Relaxed structures from a DFT study of the gas-phase protolysis Pt(CH3)2(cod) + HBr → Pt(CH3)(cod)Br + CH4; cod: 1,5-cyclooctadiene

They can include metastable forms and fragments. Learned potentials proposed many of the starting structures.

A free molecule (1 Br, 9 C, 15 H and 1 Pt atoms, singlet), relaxed in ωB97X-D3(BJ):
26
pbc="F F F"
Pt 0.334 1.232 0.401
Br 0.397 2.706 2.333
C 1.137 2.746 -0.71
H 1.203 2.504 -1.784
H 0.522 3.65 -0.583
H 2.147 2.973 -0.332
C -0.298 0.149 -1.324
H -0.44 0.891 -2.116
C 1.034 -0.184 -1.009
H 1.818 0.309 -1.595
C 1.495 -1.434 -0.289
H 2.507 -1.229 0.093
H 1.6 -2.263 -1.012
C 0.591 -1.856 0.884
H -0.231 -2.496 0.533
H 1.178 -2.476 1.578
C 0.023 -0.676 1.652
H 0.526 -0.4 2.585
C -1.205 -0.103 1.414
H -1.6 0.565 2.186
C -2.169 -0.475 0.308
H -2.869 0.366 0.194
H -2.778 -1.343 0.618
C -1.497 -0.752 -1.05
H -1.187 -1.804 -1.129
H -2.239 -0.6 -1.848

The reactants' complex (1 Br, 10 C, 19 H and 1 Pt atoms, singlet), relaxed in ωB97X-D3(BJ):
31
pbc="F F F"
Pt -0.282 0.379 -0.816
C 0.352 0.249 -2.769
H 1.328 -0.259 -2.856
H 0.428 1.227 -3.269
H -0.392 -0.348 -3.325
C -1.45 1.955 -1.432
H -2.028 1.674 -2.328
H -2.161 2.28 -0.653
H -0.828 2.822 -1.707
C -1.423 0.028 1.087
H -2.424 0.384 0.823
C -0.452 0.981 1.333
H -0.746 2.034 1.271
C 0.885 0.723 1.993
H 0.753 0.689 3.089
H 1.526 1.592 1.786
C 1.605 -0.555 1.512
H 1.32 -1.418 2.131
H 2.686 -0.419 1.664
C 1.372 -0.895 0.048
H 2.212 -0.701 -0.627
C 0.363 -1.713 -0.427
H 0.491 -2.133 -1.431
C -0.746 -2.34 0.391
H -0.398 -3.295 0.825
H -1.557 -2.6 -0.307
C -1.313 -1.432 1.499
H -0.707 -1.509 2.413
H -2.315 -1.796 1.773
Br 2.545 2.62 -0.79
H 1.357 1.776 -0.901
